Task: estimate the r2SCAN+rVV10 result for the reaction O-H* + Hf(MeCp)2Me(OMe) → O-Hf(MeCp)2(OMe)* + CH4 (Hf(MeCp)2Me(OMe) = methoxo(methyl)bis(methylcyclopentadienyl)hafnium) at a full inhibitor layer of acetic acid (bound by AcOH + OH* → C2H3O2* + H2O; 3.4 per nm²) on amorphous SiO2 surface with an OH density of 4.1 nm⁻² (supercell area of 1.45 nm²) (remark: one patch of a glass that a learned potential made; the slab has a lower form).
Answer: QTAIM charge of the reacting O atom at the transition state -1.54 e, QTAIM charge of the reacting H atom at the transition state 0.49 e, QTAIM charge of the reacting Hf atom at the transition state 2.36 e and QTAIM charge of the reacting C atom at the transition state -0.47 e